First-principles data

According to r²SCAN+rVV10, KCoO2 (Cmcm, orthorhombic) has a shear modulus G of 20.5 GPa and an elastic modulus (E) of 53.2 GPa. At the r²SCAN level, palladium(II) fluoride (I41/amd, tetragonal) shows a shear modulus G of 21.9 GPa and an elastic modulus (E) of 59 GPa. According to r²SCAN, Na3BSe3 (P63/m, hexagonal) has a shear modulus G of 10 GPa and an elastic modulus (E) of 25 GPa. At the r²SCAN level, ScTaN2 (P63/mmc, hexagonal) shows a shear modulus G of 211.5 GPa and an elastic modulus (E) of 511 GPa. According to r²SCAN, NbTcN (P4/nmm, tetragonal) (NSP calculation) has a shear modulus G of 166 GPa and an elastic modulus (E) of 424 GPa. At the r²SCAN level, KGdRu4P4 (P4/mmm) shows a shear modulus G of 54 GPa and an elastic modulus (E) of 133 GPa. At the r²SCAN+rVV10 level, vanadium(III) oxybromide (Pmmn, orthorhombic) shows a shear modulus G of 27 GPa and an elastic modulus (E) of 68 GPa. At the r²SCAN+rVV10 level, TiAsSe (C2/m, monoclinic) shows a shear modulus G of 83 GPa and an elastic modulus (E) of 199 GPa. At the GGA-PBE level, HoPt2Ge2 (P4/nmm, tetragonal) shows a shear modulus G of 18.3 GPa and an elastic modulus (E) of 52 GPa. At the r²SCAN level, Heusler LaAg2In shows a shear modulus G of 20 GPa and an elastic modulus (E) of 55 GPa. According to r²SCAN, LuCuGe (P63mc, hexagonal) has a shear modulus G of 68 GPa and an elastic modulus (E) of 169 GPa. According to r²SCAN, SrVTcB6 (Imm2, orthorhombic) has a shear modulus G of 157 GPa and an elastic modulus (E) of 378 GPa. At the r²SCAN level, SrGdPt8B2 (P6/mmm, hexagonal) shows a shear modulus G of 64 GPa and an elastic modulus (E) of 173 GPa. At the r²SCAN level, Ni6Zn2CN (P4/mmm, tetragonal) shows a shear modulus G of 70 GPa and an elastic modulus (E) of 189 GPa. At the r²SCAN+rVV10 level, AcZn2GeSi (I4mm, tetragonal) shows a shear modulus G of 32 GPa and an elastic modulus (E) of 84 GPa. At the r²SCAN level, SrIrIn (Pnma) (no spin) shows a shear modulus G of 30 GPa and an elastic modulus (E) of 79 GPa. At the r²SCAN level, Li2Y3CuGe3 (R3m, rhombohedral) shows a shear modulus G of 52.2 GPa and an elastic modulus (E) of 126 GPa. At the GGA-PBE level, Sc2RuIn (P4/mmm, tetragonal) shows a shear modulus G of 49 GPa and an elastic modulus (E) of 125 GPa. According to r²SCAN+rVV10, Cs3AuPbGe3 (Pmn21, orthorhombic) has a shear modulus G of 9 GPa and an elastic modulus (E) of 23 GPa. At the r²SCAN level, Pd2AuSn6 (Immm) shows a shear modulus G of 16.6 GPa and an elastic modulus (E) of 46.8 GPa. At the r²SCAN level, PdRhTe (Pnma, orthorhombic) shows a shear modulus G of 33 GPa and an elastic modulus (E) of 91 GPa. At the r²SCAN level, gadolinium borate (P-1, triclinic) shows a shear modulus G of 46 GPa and an elastic modulus (E) of 120 GPa. According to r²SCAN+U, iron(III) niobate (C2/m, monoclinic) has a shear modulus G of 94.7 GPa and an elastic modulus (E) of 244 GPa. At the r²SCAN level, La3HfGe2As3 (P63/mcm, hexagonal) shows a shear modulus G of 32 GPa and an elastic modulus (E) of 83 GPa.